Calculated properties

Crystal, Space group, Method, Result
monoclinic HgCd4MgSeS5, Cm, AM05, cell volume per atom 25.5 Å3/atom
monoclinic Al2GaLi3O6, C2/m, revPBE, calculated electronic band gap 5.33 eV